First-principles data

Compound  Symmetry  Case  Theory  Remark  Result  experimental value
Al6 Ir1 La1  No. 123  yttrium replacing lanthanum, 1 in every 4 substituted  r2SCAN+SOC  -  density of states within about 0.4 eV of the Fermi energy 0.308 states/eV per atom  -
Rh2CoAl4  P4/mmm  neutral Co-on-Rh antisite (site 2 of 2), 28-atom cell  WC  -  density of states within about 0.4 eV of the Fermi energy 0.480 states/eV per atom  -
chalcopyrite CdSiAs$_2$  -  -  r2SCAN meta-GGA  -  heat of formation -0.2 eV/atom  formation enthalpy -74.5 kJ/mol, or -0.193 eV/atom
Sb2 Sr1  No. 11  -  HSE06 hybrid DFT  doubtful: it includes the strain energy of another functional's geometry  heat of formation -0.7 eV/atom  -
Fe8 Pt1 (100) surface  No. 139  17.1 Å thick film  DFT (PBEsol)  -  workfunction 4.1 eV  -
Ag2CuIn4  C2/m  -  DFT (PBEsol)  without LO-TO splitting  highest-frequency Γ mode without LO–TO splitting 194 cm⁻¹  -
Ni5 Ta1 (100) surface  No. 12  11.4 Å thick film  DFT (PBEsol)  -  density of states within about 0.2 eV of the Fermi energy 1.011 states/eV per atom  -
ScSeS  P-1  (100) surface, 3.7 Å film  r2SCAN meta-GGA  -  CBM depth below vacuum 4.6 eV  -
S1 Sc1 Te1  No. 63  neutral oxygen interstitial, vs. pure elements, 36 atoms/cell  optPBE-vdW  doubtful: it includes the strain energy of another functional's geometry  formation energy -2.3 eV  -
Cu1 Ga1 Ir1 Pd1 (110) surface  No. 216  4.2 Å thick film  r2SCAN meta-GGA  -  mean NN distance 2.538 angstrom; geometric slab thickness excluding atomic radii 2.328 angstrom; shortest interatomic distance 2.510 angstrom  -
Ge3 In1 Ir4 Sr2  No. 21  -  r2SCAN+D3(BJ)-ATM+SOC  -  density of states within about 0.4 eV of the Fermi energy 0.422 states/eV per atom  -
Ag2 Ca1 In5  No. 71  copper replacing silver, 1 in every 6 substituted  DFT (PBEsol)  -  substitution energy E$_{sub}$ 0.2 eV  -
Cu1 Ga2 Rh4 Zn1  No. 123  silver replacing copper, 1 in every 4 substituted  r2SCAN+D3(BJ)-ATM  doubtful: the average over energy may be far from the value at the Fermi level itself, and can even change the other way  density of states within about 0.4 eV of the Fermi energy 0.585 states/eV per atom  -
As2 Ga1 In3 P2  No. 115  lead replacing indium (site 3 of 3), 1 in every 12 substituted  r2SCAN+rVV10  doubtful  cell spin magnetic moment 0.250 μ_B; maximum local spin moment 0.036 μ_B  -
Cr1 Ir1 (101) surface  No. 123  4.3 Å thick film  DFT (PBEsol)  -  density of states within about 0.2 eV of the Fermi energy 1.003 states/eV per atom  -
B2 Mn3 (101) surface  No. 127  5.1 Å thick film  HSE06 hybrid DFT  -  net magnetic moment μ 1.8 Bohr magnetons per atom  -